Computed values

amorphous InGaZnO4 with a low mass density of 4.75 g cm⁻³, Zn atom (bonded to 4 O; 2.47 Å from the defect) at an O vacancy holding two H (charge +2; as one H on metal and a hydroxyl; the missing O was bonded to 2 In and 1 Ga; nearest metals Ga at 1.7 Å, In at 2.0 Å, In at 2.3 Å, In at 3.6 Å and Zn at 4.6 Å) by DFT (r2SCAN) (remark: such values missed their lab check; a learned potential made the glass) -> electric quadrupole interaction constant C_Q(⁶⁷Zn) 29.2 MHz, EFG tensor asymmetry 0.24